Calculated properties

At the r2SCAN meta-GGA level, magnesium phosphide (space group P4$_{2}$/nmc) (600 K) shows a frequency ω at which the normalized cumulative κ$_{L}$ of 100 nm grains reaches 50% of 69 cm^-1 and a frequency ω at which the normalized cumulative κ$_{L}$ of 100 nm grains reaches 90% of 181 cm^-1.

According to r2SCAN meta-GGA, pyrochlore dysprosium ruthenate (600 K) has a frequency ω at which the normalized cumulative κ$_{L}$ of 100 nm grains reaches 50% of 58 cm^-1 and a frequency ω at which the normalized cumulative κ$_{L}$ of 100 nm grains reaches 90% of 381 cm^-1.

According to r²SCAN+rVV10, AsCa$_{4}$NTe (space group Cmcm) (300 K) has a frequency ω at which the normalized cumulative κ$_{L}$ of 100 nm grains reaches 50% of 79 cm^-1 and a frequency ω at which the normalized cumulative κ$_{L}$ of 100 nm grains reaches 90% of 443 cm^-1.

According to r²SCAN+rVV10, BiGa2AlSe6 (space group C2/c) (at 300 K) has a frequency ω at which the normalized cumulative κ$_{L}$ of 100 nm grains reaches 50% of 32 cm^-1 and a frequency ω at which the normalized cumulative κ$_{L}$ of 100 nm grains reaches 90% of 83 cm^-1.

According to r2SCAN meta-GGA, Ca3Al2As4 (space group Pnnm) (at 600 K) has a frequency ω at which the normalized cumulative κ$_{L}$ of 100 nm grains reaches 50% of 74 cm^-1 and a frequency ω at which the normalized cumulative κ$_{L}$ of 100 nm grains reaches 90% of 179 cm^-1.

At the r²SCAN+rVV10 level, MgGeO3 (space group P21/m) (at 600 K) shows a frequency ω at which the normalized cumulative κ$_{L}$ of 100 nm grains reaches 50% of 124 cm^-1 and a frequency ω at which the normalized cumulative κ$_{L}$ of 100 nm grains reaches 90% of 327 cm^-1.

At the r²SCAN+rVV10 level, AtBa$_{2}$HO (space group C2/m) (300 K) shows a frequency ω at which the normalized cumulative κ$_{L}$ of 100 nm grains reaches 50% of 45 cm^-1 and a frequency ω at which the normalized cumulative κ$_{L}$ of 100 nm grains reaches 90% of 309 cm^-1.

According to r2SCAN meta-GGA, FePtSn$_{2}$Ta$_{2}$ (space group I$\bar{4}$2d) (600 K) has a frequency ω at which the normalized cumulative κ$_{L}$ of 100 nm grains reaches 50% of 66 cm^-1 and a frequency ω at which the normalized cumulative κ$_{L}$ of 100 nm grains reaches 90% of 136 cm^-1.

According to r²SCAN+U, Mn$_{4}$NiO$_{8}$ (space group C2/m) (300 K) has a frequency ω at which the normalized cumulative κ$_{L}$ of 100 nm grains reaches 50% of 119 cm^-1 and a frequency ω at which the normalized cumulative κ$_{L}$ of 100 nm grains reaches 90% of 346 cm^-1.

According to r²SCAN+U, CaMg14CoO16 (space group P4/mmm) (at 300 K) has a frequency ω at which the normalized cumulative κ$_{L}$ of 100 nm grains reaches 50% of 144 cm^-1 and a frequency ω at which the normalized cumulative κ$_{L}$ of 100 nm grains reaches 90% of 353 cm^-1.

According to r²SCAN+rVV10, BaBi$_{2}$MgSr (space group Cmc2$_{1}$) (300 K) has a frequency ω at which the normalized cumulative κ$_{L}$ of 100 nm grains reaches 50% of 39 cm^-1 and a frequency ω at which the normalized cumulative κ$_{L}$ of 100 nm grains reaches 90% of 80 cm^-1.

According to r2SCAN meta-GGA, KBS2O8 (space group P4/ncc) (at 300 K) has a frequency ω at which the normalized cumulative κ$_{L}$ of 100 nm grains reaches 50% of 69 cm^-1 and a frequency ω at which the normalized cumulative κ$_{L}$ of 100 nm grains reaches 90% of 577 cm^-1.

According to r2SCAN meta-GGA, Ba$_{2}$CuF$_{6}$ (space group Cmce) (300 K) has a frequency ω at which the normalized cumulative κ$_{L}$ of 100 nm grains reaches 50% of 54 cm^-1 and a frequency ω at which the normalized cumulative κ$_{L}$ of 100 nm grains reaches 90% of 260 cm^-1.

According to r2SCAN meta-GGA, AgGaMg$_{2}$S$_{4}$ (space group I$\bar{4}$2m) (300 K) has a frequency ω at which the normalized cumulative κ$_{L}$ of 100 nm grains reaches 50% of 81 cm^-1 and a frequency ω at which the normalized cumulative κ$_{L}$ of 100 nm grains reaches 90% of 194 cm^-1.

At the r2SCAN meta-GGA level, CoSiV (space group F$\bar{4}$3m) (300 K) shows a frequency ω at which the normalized cumulative κ$_{L}$ of 100 nm grains reaches 50% of 189 cm^-1 and a frequency ω at which the normalized cumulative κ$_{L}$ of 100 nm grains reaches 90% of 295 cm^-1.

According to r2SCAN meta-GGA, Fe$_{2}$SSe$_{3}$ (space group Pm) (600 K) has a frequency ω at which the normalized cumulative κ$_{L}$ of 100 nm grains reaches 50% of 124 cm^-1 and a frequency ω at which the normalized cumulative κ$_{L}$ of 100 nm grains reaches 90% of 220 cm^-1.

According to r2SCAN meta-GGA, Er$_{3}$GaNiS$_{7}$ (space group P6$_{3}$) (300 K) has a frequency ω at which the normalized cumulative κ$_{L}$ of 100 nm grains reaches 50% of 43 cm^-1 and a frequency ω at which the normalized cumulative κ$_{L}$ of 100 nm grains reaches 90% of 109 cm^-1.

At the r²SCAN+U level, Ca2MgFe(CO3)4 (space group P-1) (at 300 K) shows a frequency ω at which the normalized cumulative κ$_{L}$ of 100 nm grains reaches 50% of 86 cm^-1 and a frequency ω at which the normalized cumulative κ$_{L}$ of 100 nm grains reaches 90% of 211 cm^-1.

According to r²SCAN+rVV10, HgIn$_{4}$P$_{4}$S (space group R3m) (300 K) has a frequency ω at which the normalized cumulative κ$_{L}$ of 100 nm grains reaches 50% of 69 cm^-1 and a frequency ω at which the normalized cumulative κ$_{L}$ of 100 nm grains reaches 90% of 137 cm^-1.

At the r²SCAN+U level, CrLaO6Sb (space group Cc) (calculated at 300 K) shows a frequency ω at which the normalized cumulative κ$_{L}$ of 100 nm grains reaches 50% of 70 cm^-1 and a frequency ω at which the normalized cumulative κ$_{L}$ of 100 nm grains reaches 90% of 262 cm^-1.

At the r2SCAN meta-GGA level, Nb4Co5Bi5 (space group I-4) (at 600 K) shows a frequency ω at which the normalized cumulative κ$_{L}$ of 100 nm grains reaches 50% of 52 cm^-1 and a frequency ω at which the normalized cumulative κ$_{L}$ of 100 nm grains reaches 90% of 115 cm^-1.

According to r²SCAN+rVV10, AsCdPSn (space group Cc) (300 K) has a frequency ω at which the normalized cumulative κ$_{L}$ of 100 nm grains reaches 50% of 46 cm^-1 and a frequency ω at which the normalized cumulative κ$_{L}$ of 100 nm grains reaches 90% of 111 cm^-1.

At the r2SCAN meta-GGA level, aluminate sodalite Al$_{6}$Cd$_{4}$O$_{12}$Te (300 K) shows a frequency ω at which the normalized cumulative κ$_{L}$ of 100 nm grains reaches 50% of 64 cm^-1 and a frequency ω at which the normalized cumulative κ$_{L}$ of 100 nm grains reaches 90% of 326 cm^-1.

At the r²SCAN+rVV10 level, antifluorite potassium telluride (300 K) shows a frequency ω at which the normalized cumulative κ$_{L}$ of 100 nm grains reaches 50% of 47 cm^-1 and a frequency ω at which the normalized cumulative κ$_{L}$ of 100 nm grains reaches 90% of 105 cm^-1.